First-principles data

crystal, method, remark, result
PtSe2 monolayer on a Ga (010) electrode, r²SCAN+rVV10 with HSE06 band edges, "this method failed a lab check: a barrier's change between two contacts, against spectra", Schottky barrier Φn 0.881 eV; Schottky barrier Φp 0.861 eV
PdTe2 on AlN(0001), r²SCAN with HSE06 band edges, this method failed its lab check, Schottky barrier Φn 2.21 eV; Schottky barrier Φp 3.40 eV
Cmcm Pd3S(001) on Fd-3m Gd2Sn2O7(110), r²SCAN+rVV10 with HSE06 band edges, this method failed a lab check: a barrier's change between two metals on one substrate; 4f levels left out, Schottky barrier Φn 1.74 eV; Schottky barrier Φp 2.81 eV
AlGaN2 (10-10)/ErSi interface, r²SCAN with HSE06 band edges, this method failed its lab check; 4f levels left out, Schottky barrier Φn 2.01 eV; Schottky barrier Φp 2.17 eV
ZnO (0001)/HfGe interface, r²SCAN with HSE06 band edges, this method failed its lab check, Schottky barrier Φn -0.95 eV; Schottky barrier Φp 3.45 eV
fcc Rh (100)/orthorhombic PdS2 (001), r²SCAN+rVV10 with HSE06 band edges, this method failed a lab check: a barrier's change between two metals on one substrate, Schottky barrier Φn 0.35 eV; Schottky barrier Φp 0.56 eV
AlGaN2 (000-1)/Au3Zn interface, r²SCAN with HSE06 band edges, this method failed its lab check, Schottky barrier Φn 2.57 eV; Schottky barrier Φp 1.61 eV
amorphous Zn0.9Zr0.1O1.1 on GaN, r²SCAN with hybrid band edges, a learned potential made the glass; this method failed a lab check: barrier for electrons, electron injection barrier -0.466 eV